Calculated properties

C14H11ClF3N [P-1]
functional: HSE
calculated band gap: 2.90 eV